Relaxed structures from a DFT study of C on As's site at the B core of the 30° Shockley partial in BAs (F-43m)

They can include metastable forms and reference structures, such as a clean host or a free molecule. Learned potentials proposed many of the starting structures, and made any amorphous part.

The defect in the perfect supercell (As287B288C, charge +1), relaxed in r2SCAN:
576
Lattice="17.5808 -16.5754 0 17.5808 16.5754 0 0 0 13.5337" pbc="T T T"
B 15.626 -11.054 -0.001
B 21.487 -11.05 -0.001
B 11.721 -8.291 -0.001
B 17.581 -8.29 -0.001
B 23.443 -8.284 -0.001
As 17.583 -6.215 -0.001
B 7.813 -5.528 -0.001
B 13.675 -5.526 0
B 19.536 -5.527 0
As 13.676 -3.451 -0.001
As 19.541 -3.453 -0.001
B 9.766 -2.763 -0.001
B 15.63 -2.762 0
As 15.63 -0.687 -0.001
B 5.857 0.001 -0.001
B 11.72 0.003 0
B 17.584 -0.001 0
As 17.583 2.074 -0.001
B 7.813 2.768 -0.001
B 13.673 2.769 0
B 19.537 2.76 0
B 15.626 5.529 0
B 21.489 5.521 -0.001
B 27.349 5.519 -0.001
B 17.578 8.288 0
B 23.442 8.283 -0.001
B 19.529 11.049 -0.001
B 13.664 11.055 0.007
As 28.332 -3.457 1.615
B 16.601 -13.817 1.69
As 16.604 -11.742 1.689
As 22.464 -11.738 1.69
B 12.697 -11.056 1.69
B 18.557 -11.052 1.691
As 12.698 -8.98 1.689
As 18.56 -8.977 1.69
As 24.42 -8.972 1.689
B 14.651 -8.29 1.691
B 20.513 -8.288 1.691
B 26.372 -8.281 1.69
As 8.79 -6.216 1.69
As 14.652 -6.215 1.69
As 20.517 -6.214 1.69
As 26.377 -6.207 1.684
B 10.744 -5.527 1.691
B 16.606 -5.526 1.692
B 22.471 -5.527 1.689
B 28.333 -5.522 1.69
As 4.879 -3.453 1.689
As 10.744 -3.451 1.69
As 16.608 -3.451 1.691
As 22.494 -3.455 1.677
B 6.833 -2.764 1.691
B 12.698 -2.762 1.692
B 18.563 -2.764 1.692
B 24.465 -2.772 1.663
B 30.275 -2.777 1.689
As 0.968 -0.692 1.687
As 6.835 -0.688 1.69
As 12.698 -0.686 1.691
As 18.563 -0.69 1.69
As 24.434 -0.702 1.682
As 30.274 -0.698 1.682
B 2.923 -0.003 1.69
B 8.788 0.002 1.691
B 14.651 0.003 1.692
B 20.517 -0.004 1.691
B 26.392 -0.045 1.664
B 32.224 -0.007 1.689
As 26.384 2.045 1.676
As 2.927 2.072 1.689
As 8.79 2.078 1.69
As 14.651 2.078 1.69
As 20.516 2.07 1.69
As 32.229 2.068 1.688
B 4.881 2.762 1.691
B 10.742 2.769 1.691
B 16.605 2.764 1.692
B 22.47 2.756 1.69
B 28.327 2.752 1.687
As 10.743 4.847 1.688
As 16.604 4.838 1.69
As 22.468 4.83 1.69
As 28.326 4.829 1.688
B 6.836 5.528 1.691
B 12.692 5.544 1.686
B 18.558 5.524 1.692
B 24.421 5.517 1.691
As 12.689 7.627 1.678
As 18.556 7.598 1.69
As 24.419 7.593 1.69
B 14.647 8.294 1.691
B 20.51 8.285 1.691
B 26.372 8.283 1.691
As 14.645 10.366 1.688
As 20.508 10.36 1.689
B 16.596 11.05 1.69
B 22.462 11.047 1.691
As 16.575 13.122 1.677
B 18.538 13.81 1.684
B 27.358 -2.773 3.348
As 17.579 -14.505 3.381
B 19.532 -13.815 3.382
As 13.675 -11.743 3.381
As 19.534 -11.741 3.381
B 15.627 -11.053 3.382
B 21.487 -11.05 3.383
As 9.769 -8.982 3.381
As 15.629 -8.978 3.381
As 21.49 -8.976 3.382
B 11.721 -8.291 3.382
B 17.582 -8.288 3.383
B 23.443 -8.287 3.383
As 11.722 -6.215 3.382
As 17.585 -6.214 3.382
As 23.447 -6.214 3.381
B 7.812 -5.528 3.383
B 13.675 -5.526 3.383
B 19.539 -5.526 3.383
B 25.401 -5.527 3.38
As 7.811 -3.452 3.382
As 13.677 -3.45 3.383
As 19.549 -3.453 3.379
As 25.409 -3.454 3.373
As 31.25 -3.452 3.379
B 3.898 -2.765 3.38
B 9.765 -2.763 3.383
B 15.631 -2.762 3.384
B 21.509 -2.767 3.376
As 3.902 -0.691 3.38
As 9.766 -0.687 3.382
As 15.63 -0.686 3.383
As 21.499 -0.694 3.379
As 27.355 -0.702 3.372
As 33.204 -0.692 3.379
B 5.856 -0.001 3.382
B 11.72 0.003 3.383
B 17.585 -0.001 3.384
B 23.454 -0.011 3.378
B 29.304 -0.01 3.379
As 5.858 2.074 3.381
As 11.72 2.079 3.382
As 17.583 2.074 3.383
As 23.449 2.063 3.379
As 29.303 2.066 3.379
B 25.404 2.742 3.376
B 7.812 2.764 3.383
B 13.672 2.77 3.382
B 19.538 2.76 3.384
B 31.254 2.757 3.381
As 7.813 4.839 3.382
As 13.671 4.848 3.379
As 19.536 4.834 3.382
As 25.401 4.822 3.378
B 9.766 5.53 3.383
B 15.626 5.528 3.383
B 21.49 5.52 3.383
B 27.35 5.518 3.381
As 9.767 7.605 3.381
As 15.624 7.602 3.381
As 21.488 7.595 3.382
B 11.719 8.295 3.383
B 17.578 8.289 3.382
B 23.442 8.282 3.383
As 11.719 10.367 3.38
As 17.577 10.363 3.38
As 23.44 10.358 3.382
B 13.672 11.049 3.384
B 19.53 11.049 3.382
As 19.523 13.122 3.377
B 15.619 13.809 3.382
B 17.575 16.572 3.382
B 16.602 -13.815 5.074
As 16.605 -11.741 5.073
As 22.464 -11.739 5.074
B 12.698 -11.055 5.074
B 18.557 -11.051 5.075
As 12.699 -8.979 5.073
As 18.56 -8.977 5.074
As 24.419 -8.975 5.074
B 14.652 -8.289 5.074
B 20.513 -8.288 5.075
As 8.79 -6.217 5.073
As 14.653 -6.214 5.074
As 20.517 -6.215 5.074
As 26.375 -6.211 5.074
B 10.743 -5.527 5.074
B 16.607 -5.525 5.075
B 22.471 -5.527 5.075
B 28.328 -5.526 5.076
As 4.876 -3.453 5.073
As 10.744 -3.451 5.074
As 16.613 -3.451 5.074
As 22.479 -3.454 5.074
As 28.329 -3.454 5.073
B 6.831 -2.764 5.074
B 12.697 -2.761 5.075
B 18.571 -2.764 5.075
B 24.433 -2.769 5.075
B 30.279 -2.769 5.075
As 0.973 -0.691 5.073
As 6.834 -0.689 5.073
As 12.698 -0.686 5.074
As 18.565 -0.691 5.074
As 24.428 -0.697 5.073
As 30.278 -0.694 5.072
B 2.926 -0.002 5.074
B 8.788 0.001 5.075
B 14.651 0.004 5.075
B 20.521 -0.006 5.075
B 26.381 -0.016 5.074
B 32.229 -0.004 5.074
As 2.928 2.072 5.073
As 8.789 2.076 5.074
As 14.65 2.081 5.074
As 20.518 2.069 5.074
As 26.378 2.059 5.073
As 32.231 2.07 5.073
B 4.881 2.762 5.075
B 10.742 2.766 5.075
B 16.605 2.764 5.075
B 22.472 2.753 5.074
B 28.328 2.754 5.074
As 10.743 4.842 5.074
As 16.603 4.838 5.074
As 22.469 4.828 5.073
As 28.327 4.83 5.073
B 6.836 5.526 5.075
B 12.695 5.531 5.076
B 18.557 5.525 5.075
B 24.423 5.511 5.074
As 12.695 7.605 5.074
As 18.556 7.599 5.074
As 24.421 7.59 5.073
B 8.791 8.29 5.076
B 14.649 8.289 5.076
B 20.509 8.286 5.075
B 26.372 8.283 5.074
As 14.649 10.363 5.074
As 20.508 10.36 5.073
B 16.601 11.05 5.075
B 22.462 11.047 5.074
As 16.599 13.123 5.073
B 18.551 13.81 5.074
As 17.579 -14.504 6.765
B 19.532 -13.814 6.766
As 13.675 -11.743 6.765
As 19.534 -11.74 6.765
B 15.627 -11.053 6.766
B 21.487 -11.05 6.767
As 9.769 -8.981 6.765
As 15.629 -8.978 6.765
As 21.49 -8.976 6.766
B 11.721 -8.291 6.766
B 17.582 -8.288 6.767
B 23.443 -8.287 6.768
As 11.722 -6.215 6.765
As 17.585 -6.214 6.766
As 23.447 -6.213 6.767
B 7.812 -5.528 6.766
B 13.675 -5.526 6.766
B 19.539 -5.526 6.768
B 25.401 -5.527 6.771
As 7.811 -3.452 6.765
As 13.677 -3.45 6.765
As 19.549 -3.453 6.769
As 25.409 -3.453 6.774
As 31.25 -3.452 6.766
B 3.898 -2.764 6.768
B 9.765 -2.763 6.766
B 15.631 -2.761 6.766
B 21.509 -2.767 6.774
B 27.358 -2.772 6.802
As 3.902 -0.691 6.766
As 9.766 -0.687 6.765
As 15.63 -0.686 6.765
As 21.499 -0.694 6.768
As 27.355 -0.702 6.773
As 33.204 -0.692 6.766
B 5.856 -0.001 6.767
B 11.72 0.003 6.767
B 17.585 -0.001 6.766
B 23.454 -0.011 6.771
B 29.304 -0.009 6.769
As 5.858 2.074 6.766
As 11.72 2.079 6.767
As 17.583 2.074 6.765
As 23.449 2.063 6.767
As 29.303 2.066 6.766
B 25.405 2.741 6.773
B 7.812 2.764 6.767
B 13.672 2.77 6.769
B 19.538 2.76 6.766
B 31.254 2.757 6.766
As 7.813 4.84 6.766
As 13.671 4.848 6.77
As 19.536 4.834 6.765
As 25.401 4.822 6.768
B 9.766 5.53 6.768
B 15.626 5.528 6.768
B 21.49 5.52 6.766
B 27.35 5.518 6.766
As 9.767 7.605 6.768
As 15.624 7.602 6.767
As 21.488 7.595 6.764
B 11.719 8.295 6.768
B 17.578 8.289 6.768
B 23.442 8.282 6.765
As 11.719 10.368 6.768
As 17.577 10.363 6.766
As 23.44 10.358 6.764
B 13.672 11.05 6.767
B 19.53 11.049 6.767
As 19.523 13.122 6.769
B 15.619 13.809 6.767
B 17.576 16.572 6.766
B 16.601 -13.817 8.458
As 16.604 -11.742 8.457
As 22.464 -11.738 8.458
B 12.697 -11.056 8.458
B 18.557 -11.052 8.458
As 12.698 -8.98 8.457
As 18.56 -8.977 8.458
As 24.42 -8.972 8.459
B 14.651 -8.29 8.458
B 20.513 -8.288 8.459
B 26.372 -8.28 8.461
As 8.791 -6.216 8.456
As 14.653 -6.215 8.457
As 20.517 -6.213 8.458
As 26.377 -6.206 8.464
B 10.744 -5.527 8.458
B 16.606 -5.526 8.458
B 22.471 -5.527 8.462
B 28.334 -5.521 8.462
As 4.879 -3.453 8.457
As 10.744 -3.451 8.457
As 16.609 -3.451 8.457
As 22.495 -3.454 8.471
As 28.332 -3.455 8.53
B 6.833 -2.763 8.458
B 12.698 -2.762 8.458
B 18.563 -2.764 8.459
B 24.465 -2.771 8.487
B 30.275 -2.776 8.46
As 0.968 -0.692 8.459
As 6.835 -0.688 8.457
As 12.698 -0.686 8.457
As 18.563 -0.69 8.457
As 24.434 -0.701 8.465
As 30.274 -0.697 8.462
B 2.923 -0.003 8.459
B 8.788 0.002 8.459
B 14.651 0.003 8.459
B 20.517 -0.004 8.459
B 26.393 -0.045 8.485
B 32.224 -0.007 8.459
As 26.384 2.045 8.469
As 2.927 2.072 8.458
As 8.79 2.078 8.458
As 14.651 2.078 8.458
As 20.516 2.07 8.457
As 32.23 2.068 8.457
B 4.881 2.763 8.459
B 10.742 2.769 8.46
B 16.605 2.764 8.459
B 22.47 2.756 8.459
B 28.328 2.753 8.461
As 10.743 4.847 8.46
As 16.604 4.838 8.458
As 22.468 4.831 8.457
As 28.326 4.829 8.457
B 6.836 5.528 8.459
B 12.692 5.543 8.465
B 18.558 5.524 8.458
B 24.421 5.518 8.458
As 12.689 7.627 8.47
As 18.556 7.599 8.457
As 24.419 7.593 8.456
B 14.647 8.294 8.46
B 20.51 8.285 8.458
B 26.372 8.284 8.457
As 14.645 10.366 8.46
As 20.508 10.36 8.457
B 16.596 11.05 8.459
B 22.462 11.047 8.458
As 16.576 13.123 8.469
B 18.538 13.81 8.464
As 17.575 -14.508 10.149
As 13.674 -11.745 10.149
As 19.533 -11.742 10.149
B 15.626 -11.054 10.15
As 9.768 -8.98 10.148
As 15.628 -8.979 10.149
B 11.721 -8.291 10.149
As 11.722 -6.215 10.148
As 17.583 -6.215 10.149
B 7.813 -5.527 10.149
B 13.675 -5.526 10.15
As 7.812 -3.452 10.148
As 13.676 -3.45 10.149
As 19.542 -3.453 10.149
B 3.9 -2.764 10.15
B 9.766 -2.763 10.15
As 3.903 -0.69 10.149
As 9.767 -0.687 10.149
As 15.63 -0.687 10.149
As 21.496 -0.693 10.149
As 5.86 2.076 10.149
As 11.72 2.079 10.15
As 17.583 2.074 10.149
As 23.447 2.066 10.149
As 29.302 2.065 10.149
As 19.536 4.834 10.149
As 25.398 4.828 10.147
B 21.49 5.521 10.15
B 27.349 5.519 10.149
As 21.488 7.596 10.148
B 23.442 8.283 10.149
As 17.576 10.362 10.149
As 23.441 10.358 10.148
B 13.664 11.055 10.145
As 19.525 13.123 10.15
B 19.529 -13.816 10.15
B 21.487 -11.05 10.151
As 21.491 -8.976 10.15
B 17.581 -8.289 10.15
B 23.443 -8.284 10.152
As 23.448 -6.212 10.151
B 19.536 -5.527 10.15
B 25.394 -5.522 10.16
As 25.467 -3.457 10.194
As 31.18 -3.455 10.183
B 15.63 -2.762 10.15
B 21.496 -2.767 10.152
As 27.377 -0.754 10.191
As 33.193 -0.699 10.152
B 5.857 0.001 10.15
B 11.72 0.003 10.15
B 17.584 0 10.15
B 23.45 -0.009 10.153
B 29.296 -0.006 10.159
B 35.149 -0.007 10.151
B 7.813 2.768 10.151
B 13.673 2.769 10.151
B 19.537 2.76 10.15
B 25.401 2.752 10.151
B 31.251 2.755 10.15
As 7.816 4.845 10.15
As 13.671 4.846 10.151
B 9.767 5.538 10.153
B 15.626 5.529 10.151
As 9.77 7.618 10.154
As 15.624 7.604 10.15
B 11.708 8.335 10.171
B 17.578 8.289 10.15
As 11.7 10.434 10.184
B 19.529 11.049 10.15
B 15.577 13.807 10.17
B 27.514 -2.884 10.435
B 16.591 -13.828 11.841
As 16.599 -11.749 11.84
As 22.469 -11.731 11.841
B 12.697 -11.055 11.841
B 18.553 -11.056 11.841
As 12.699 -8.979 11.84
As 18.557 -8.98 11.841
As 24.434 -8.951 11.841
B 14.651 -8.29 11.841
B 20.51 -8.29 11.842
B 26.394 -8.24 11.843
As 8.791 -6.216 11.84
As 14.652 -6.215 11.84
As 20.514 -6.216 11.841
As 26.414 -6.142 11.841
B 10.744 -5.527 11.841
B 16.606 -5.526 11.842
B 22.466 -5.528 11.842
B 28.324 -5.178 11.843
As 4.879 -3.453 11.84
As 10.744 -3.451 11.84
As 16.608 -3.451 11.841
As 22.474 -3.454 11.841
C 28.328 -3.448 11.838
B 29.946 -2.883 11.841
B 6.834 -2.764 11.841
B 12.698 -2.762 11.842
B 18.563 -2.764 11.842
B 24.425 -2.778 11.842
As 30.227 -0.753 11.839
As 0.97 -0.692 11.84
As 6.835 -0.688 11.84
As 12.698 -0.686 11.841
As 18.562 -0.69 11.841
As 24.431 -0.7 11.84
B 2.925 -0.001 11.841
B 8.789 0.002 11.842
B 14.651 0.003 11.842
B 20.516 -0.004 11.842
B 26.385 -0.008 11.842
B 32.194 -0.041 11.841
As 32.214 2.049 11.839
As 2.929 2.074 11.84
As 8.79 2.078 11.841
As 14.651 2.079 11.841
As 20.515 2.07 11.841
As 26.377 2.063 11.839
B 4.883 2.767 11.841
B 10.743 2.768 11.842
B 16.605 2.764 11.842
B 22.469 2.756 11.841
B 28.326 2.756 11.841
As 10.743 4.846 11.841
As 16.604 4.839 11.841
As 22.467 4.831 11.84
As 28.326 4.831 11.839
B 6.843 5.541 11.842
B 12.694 5.539 11.843
B 18.558 5.525 11.842
B 24.421 5.518 11.841
As 12.691 7.619 11.841
As 18.556 7.599 11.841
As 24.419 7.594 11.84
B 14.646 8.296 11.843
B 20.51 8.286 11.841
B 26.372 8.284 11.841
As 14.64 10.37 11.841
As 20.508 10.36 11.84
B 16.594 11.05 11.842
B 22.462 11.047 11.841
As 16.585 13.124 11.84
B 18.543 13.81 11.841
B 27.513 -2.885 13.251
As 17.575 -14.508 13.53
B 19.529 -13.816 13.532
As 13.674 -11.745 13.531
As 19.533 -11.742 13.532
As 9.768 -8.98 13.532
As 15.628 -8.979 13.532
As 21.491 -8.976 13.531
As 11.722 -6.215 13.532
As 23.448 -6.212 13.531
B 25.394 -5.522 13.525
As 7.812 -3.452 13.532
As 25.466 -3.458 13.487
As 31.179 -3.455 13.495
B 3.9 -2.764 13.532
B 21.496 -2.768 13.532
As 27.376 -0.754 13.488
As 3.903 -0.69 13.531
As 9.767 -0.687 13.532
As 21.496 -0.694 13.531
As 33.193 -0.699 13.526
B 23.45 -0.009 13.53
B 29.296 -0.007 13.524
B 35.149 -0.007 13.53
As 5.86 2.076 13.532
As 11.72 2.079 13.532
As 23.447 2.066 13.531
As 29.302 2.064 13.529
B 25.401 2.752 13.531
B 31.25 2.754 13.531
As 7.816 4.845 13.532
As 13.671 4.846 13.531
As 19.536 4.834 13.532
As 25.398 4.828 13.532
B 9.767 5.538 13.532
As 9.77 7.619 13.528
As 15.624 7.604 13.532
As 21.488 7.595 13.532
B 11.707 8.336 13.515
As 11.7 10.435 13.497
As 17.575 10.362 13.531
As 23.44 10.358 13.532
As 19.525 13.122 13.53
B 15.576 13.806 13.512
